Calculated properties

* BaSrO2 (R-3m): HSE06 calculated direct band gap 4.00 eV, calculated band gap with SOC 3.94 eV
* Ti3CN2 (I4/mmm), (110) surface: r2SCAN E$_{surf}$ 1.59 J m⁻²
* B3 Re4 V1(213) (I4/mcm, #140): PBEsol E$_{surf}$ 2.98 J m⁻²
* Cu1 Li2 Mg2 Rb3 S5 Te1 Zn1 (Imm2, #44): r2SCAN r2SCAN high-frequency relative permittivity 4.25
* Ru5Rh7 (R-3m), (0001) surface: RPBE nitrogen adsorption energy calculated with the RPBE functional -0.30 eV, oxygen adsorption energy calculated with the RPBE functional 0.36 eV, DFT-RPBE ΔΔE_ads(N − O) -0.66 eV
* Cr2 Ge1 O6(391) (Cmmm, #65): r2SCAN work function φ 6.48 eV
* Ag6 O8 Te1 (R$\bar{3}$, #148): HSE06 calculated direct band gap 0.71 eV
* Ge2 N2 O1 (Cmc2$_1$, #36): HSE06 calculated direct band gap 4.65 eV
* Sc3Al (P63/mmc): r2SCAN average volume per atom 21.8 Å³/atom
* Bi3 La4 Te1(001) (I4/mmm, #139): RPBE adsorption energy of intact N$_2$ (RPBE) -0.14 eV
* Si1 Te2(001) (Fdd2, #43): r2SCAN+rVV10 E$_{surf}$ 0.26 J m⁻²
* Al1 B6 Fe7 (P$\bar{1}$, #2): r2SCAN maximum on-site magnetic moment 2.89 μ_B, saturation magnetization 1.37 T, magnitude of the spin polarisation P at the Fermi energy 34 %, E(lowest non-FM order) − E(FM) 18 meV per magnetic atom